Compound	Symmetry	System	Method	Remark	Result
a-In-Ga-O (cation ratio In:Ga = 1:1)	-	O atom (bonded to 3 Ga; 3.81 Å from the defect) at an O vacancy holding two H (charge 0; as two H on metals; the missing O was bonded to 2 In and 2 Ga; nearest metals Ga at 2.2 Å, Ga at 2.2 Å, In at 2.3 Å, In at 2.8 Å and In at 3.4 Å)	r2SCAN	not checked against measurements; a learned potential made the glass; with the core hole its sign may differ	initial-state O 1s core-level binding energy shift relative to the O average in the defect-free film 0.22 eV; initial-state chemical shift of the O 1s XPS binding energy from the same atom's defect-free value 0.18 eV
the reaction H2* + Cl* → HCl* + H* on Si-terminated PtSi(011) (axes b < a < c) precovered with 6.3 Cl per nm²	-	1.58 nm² cell	RPBE//rev-vdW-DF2	-	change in apparent activation energy relative to the clean surface, both measured from the gas phase 1.58 eV
reactant complex of the gas-phase abstraction Ru(MeCp)2 + O → Ru(cyclo[C(CH2)CHCHCHCH])(MeCp) + OH	-	triplet	PBE0-D3(BJ)//ωB97X-D3(BJ)	not checked against measurements	ΔH(298 K) relative to separated reactants -39.6 kJ/mol
α-cristobalite SiO2(101) slab terminated by 4.9 single Si–OH groups per nm² of surface	-	etch step (*O)SiF3 + HCl(g) + NH3(g) → *OH + NH3(g) + SiClF3(g) (HCl breaking the last Si-O back bond, with NH3 as the proton's relay; once the site has reacted with 2 HF), 1.63 nm² cell	rev-vdW-DF2//r2SCAN+rVV10	not checked against measurements; a proton is already shared or passed in the adsorbed state	co-adsorption energy of the two reactant molecules (negative if bound) -1.92 eV
(-111) facet of monoclinic ZrO2 hydroxylated to 4.5 bridging OH sites per nm²	-	band of the Zr-O stretch of O bonded to Mo and Zr (mixed with the antisymmetric Zr-O stretch of O bonded to Mo and three Zr; Mo-O stretch of O bonded to Mo and three Zr; one mode per cell) at the reacting site after the step O-H* + MoO2Cl2 → O-MoO2Cl* + HCl, 1.3 nm² cell	rev-vdW-DF2	the product may have lower forms	mean length of the bonds involved in the stretch 2.249 Å
gaseous AlMe2(NCO)	-	name: (isocyanato)dimethylaluminium	G0W0@ωB97X-D3(BJ)//ωB97X-D3(BJ)	not checked against measurements	binding energy of occupied level 2, counted from the highest, with levels of like energy grouped 11.2 eV; binding energy of occupied level 3, counted from the highest, with levels of like energy grouped 11.4 eV; binding energy of occupied level 4, counted from the highest, with levels of like energy grouped 12.4 eV; binding energy of occupied level 5, counted from the highest, with levels of like energy grouped 14.2 eV; binding energy of occupied level 6, counted from the highest, with levels of like energy grouped 15.6 eV; binding energy of occupied level 7, counted from the highest, with levels of like energy grouped 16.7 eV
ordered Hf0.5Zr0.5O2	Pc, No. 7	Mg-N pair (Mg_Hf–N_O), polar orthorhombic phase, Hf and Zr in alternate (001) planes, charge +2, spin 1/2, on the O site with 2 Hf and 1 Zr at a mean 2.11 Å, about C1 symmetry	DD-PBE0 on HSE06 geometries	-	total net spin on hafnium atoms 0.01 electrons; total net spin on magnesium atoms 0.00 electrons; total net spin on nitrogen atoms 0.59 electrons; total net spin on oxygen atoms 0.38 electrons; total net spin on zirconium atoms 0.02 electrons
Hf	P63/mmc	Ir on Hf's site	PBEsol on r2SCAN geometries	not checked against measurements	Ir defect formation energy (reference: elemental bulk Ir) -0.63 eV
3C-GaP	-	Ti substituting for Ga, net spin 1 μB at charge 0 and 2 μB at charge -1	DD-r2SCAN	such values missed their lab check	emission FWHM at 0 K for electron capture in charge state 0 0.13 eV; PL band width W(0 K) for hole capture by the -1 state 0.13 eV
diffusion of the pair of substitutional Cu and a vacancy on Al sites along the Σ5 (310)[001] symmetric tilt grain boundary in CsCl-type RhAl	-	-	r2SCAN	not checked against measurements	defect segregation energy, E_seg, from the RhAl bulk to the boundary (negative for attraction) -0.29 eV
bare β-Si3N4 (0001) surface	-	F atom (bonded to Si; the lower in binding energy of 2 such) of intact adsorbed SiF4, coverage 0.67 per nm²	r2SCAN on r2SCAN+rVV10 geometries	the surface is metastable, as it has a lower form; partly dissociated, with a bond stretched by over 18%; at best metastable, as a reacted form is lower	F Bader charge (ground state) -0.81 e; final-state Bader charge of F, including the core-hole charge 0.01 e; gain in QTAIM electron population of the adsorbate due to the core hole (exaggerates the charge transfer) 0.22
clean Si(001)-2x1, rebonded SB-stepped	-	reaction C2H2(g) → C2H2* (addition to dangling bonds; one C atom bonds to each site) at two neighbouring rebonded atoms at a step's foot (bare Si and bare Si), 4.73 nm² cell	r2SCAN+rVV10	a structure isn't fully relaxed; the saddle may be that of another motion; the steps were kept buckled, though a level form with spins is lower in some methods; the surface has already gained unpaired spins	ZPE(TS) − ZPE(adsorbed state) -0.12 eV
tetragonal ordered In0.5Al0.5P	P-4m2, No. 115	N interstitial	r2SCAN with HSE06 band edges	a lower state may be missing	highest stable defect charge state 1 e; minimum stable charge q_min -1 e
wurtzite GaN	P63mc, No. 186	Ir substituting for Ga, charge 0, spin 1, about Cs symmetry, nucleus: Ga with 4 N at 1.91 to 1.95 Å, 3.25 Å from the atom with the most spin, mean of 2 alike	PBEsol on HSE06 geometries	the isotropic part lacks core polarization	isotropic hf interaction constant a of ⁶⁹Ga 24.6 MHz; ⁶⁹Ga anisotropic hyperfine parameter b (A∥ = a + 2b) 1.60 MHz
gas-phase reaction GeMe3(O2CH) → GeMe3 + O2CH	-	-	CCSD(T)//PBE0-D3(BJ)	not checked against measurements; a large T1 diagnostic; the program warned about an electronic state	BDE at 298 K 451.0 kJ/mol
bare β-Ga2O3(010)	-	surface Ga atom (bonded to 5 O; 1.7 Å below the adsorbate-free surface's top heavy atom) beside the adsorbed product of the step TiCl4 → TiCl3* + Cl*, coverage 0.73 per nm²	r2SCAN on r2SCAN+rVV10 geometries	the surface is metastable, as it has a lower form; the product may have lower forms	Ga Bader charge (ground state) 1.94 e; final-state Bader charge of Ga, including the core-hole charge 2.29 e